At the DFT-PBEsol level, Bi2SnTe4 (I-4m2) shows a volume of 34.4 Å³/atom.